Simulation summary

[r²SCAN+D4] Ga2Te3Se2 (C2/m, #12): volume = 29.5 Å³ per atom
[DFT (PBEsol)] HfTi4N5 (I4/mmm, #139), Ta atom occupying a Hf lattice site, 1 in 5: density of states within about 0.4 eV of the Fermi level = 0.408 states/eV per atom
[optPBE-vdW] HfTa2AlC2 (P63/mmc, #194), Ge atom occupying a C lattice site, 1 in 16: density of states within about 0.4 eV of the Fermi level = 0.293 states/eV per atom
[HSE06 hybrid DFT] KH3Cu2P2O8F2 (C2/m, #12), neutral H vacancy (2-fold site), 36-atom cell (remark: doubtful: the k-mesh, or the interpolation on it, may be too coarse): calculated gap between filled and empty levels = 0.145 eV
[r2SCAN meta-GGA] Pt3RhAl4 (Im-3m, #229) (remark: doubtful: the cell and its end members may not have kept one structure): energy of mixing from RhAl and PtAl in the Pm-3m structure = 17.13 meV/atom
[HSE06 hybrid DFT] B5N4P (Imm2, #44): calculated widest gap near the Fermi level = 1.360 eV, calculated gap between filled and empty levels = 1.360 eV
[OFR2] Ti3TaIn2 (P-3m1, #164): density of states within about 0.2 eV of the Fermi level = 0.743 states/eV per atom
[r²SCAN+SOC] SrMgAl4 (P6/mmm), (10-10) surface, 4.0 Å film (remark: doubtful): density of states within about 0.2 eV of the Fermi level = 0.374 states/eV per atom
[WC] Au3Ag2In2(001) surface (P-1, #2), 19.8 Å film (remark: doubtful): density of states within about 0.2 eV of the Fermi level = 0.336 states/eV per atom
[PBEsol+DMFT] Zr2V3Al (R-3m, #166), Mo atom occupying a Zr lattice site, 12.5% Mo: largest lasting moment of a d shell in the paramagnet = 0.528 μB, largest instantaneous moment of a d shell = 2.001 μB
[DFT (PBEsol)] Mg2InN(11-20) surface (R-3m, #166), 6.4 Å film: density of states within about 0.2 eV of the Fermi level = 0.214 states/eV per atom
[HSEsol] Al2TeSe4(101) surface (I4/m, #87), 9.7 Å film: ionization potential = 6.27 eV
[HSE06 hybrid DFT] L10 TaIr: calculated band gap = 0.00 eV
[DFT (PBEsol)] CaV3O8 (C2/m, #12): energy of formation = -2.57 eV per atom
[HSE06 hybrid DFT] CaCuSn(10-10) surface (P-62m, #189), 12.7 Å film: work function = 3.04 eV
[r2SCAN meta-GGA] Y2PdGe2 (P4/mbm, #127), neutral Y vacancy, 30-atom cell: mean outward shift of the defect site's first shell of neighbours = -0.018 Å, largest shift of a host atom = 0.140 Å
[DFT-LDA] BaPbNb2O6 (P4/mmm, #123): density of states within about 0.4 eV of the Fermi level = 0.299 states/eV per atom
[r2SCAN meta-GGA] SnGe11 (Pmm2, #25), neutral Ge vacancy (site 2 of 7), 24-atom cell: mean outward shift of the defect site's first shell of neighbours = -0.429 Å, largest shift of a host atom = 1.405 Å
[HSE06 hybrid DFT] ScZn2BiO6 (R3, #146), Cu atom occupying a Zn lattice site (site 2 of 2), 1 in 8 (remark: doubtful): calculated widest gap near the Fermi level = 2.205 eV
[DFT (PBEsol)] WPt6In (P4/mmm), Cd substituting for In, 1 in 4: substitution energy = 0.15 eV
[vdW-DF2] Cd3Sn3WO12 (R3, #146), neutral O vacancy (site 1 of 4), 38-atom cell, from the pure elements (remark: doubtful: it includes the strain energy of another functional's geometry): defect formation energy = 2.67 eV
[HSE06 hybrid DFT] K2CuCoH6, thin (11-20)-oriented layer, about 11 Å thick (on the ordered crystal's own axes), with Cl for the outermost H: calculated band gap = 1.86 eV
[HSE06 hybrid DFT] Y2PTe (R-3m, #166): density of states within about 0.2 eV of the Fermi level = 0.328 states/eV per atom, mean Fermi velocity = 6.690 10⁵ m/s
[DFT (PBEsol)] Pt2S3Se, Te atom occupying a S lattice site (site 1 of 3) in a sheet, 5.56% Te (remark: doubtful): ionization potential = 5.89 eV
[BEEF-vdW] Ti3Pd2PtIn3 (P-62m): density of states within about 0.4 eV of the Fermi level = 0.723 states/eV per atom, spin polarisation near the Fermi level = 12.06 %, largest spin moment on one atom = 0.464 μB
[DFT (PBEsol)] Ca3PdIn3Ge2 (P31m, #157), neutral In vacancy, 27-atom cell: density of states within about 0.4 eV of the Fermi level = 0.424 states/eV per atom
[r2SCAN meta-GGA] Zr2N2O(100) surface (I4/mmm, #139), 10.0 Å film: surface energy = 1.14 J/m²
[r2SCAN meta-GGA] Bi3TeSe3 (P21/m), (010) surface, 6.1 Å film: work function = 4.56 eV
[r2SCAN meta-GGA] Pt4PdS8 (R-3m, #166), neutral S vacancy (3-fold site), 26-atom cell, from the pure elements: defect formation energy = 2.13 eV
[DFT-LDA] Ni6CuGe (P-6m2, #187), neutral Ni vacancy (site 2 of 2), 24-atom cell: density of states within about 0.4 eV of the Fermi level = 1.342 states/eV per atom, spin polarisation near the Fermi level = -19.89 %, largest spin moment on one atom = 0.250 μB
[SCAN+rVV10] InAlPSb (Pmc21, #26), Sn atom occupying a Sb lattice site, 1 in 8 (remark: doubtful: it includes the strain energy of another functional's geometry): substitution energy = 0.61 eV
[HSE06 hybrid DFT] Ta4VGe3 (C2/c, #15), neutral Ge vacancy (next to 2 Ge and 8 Ta), 32-atom cell: density of states within about 0.4 eV of the Fermi level = 0.399 states/eV per atom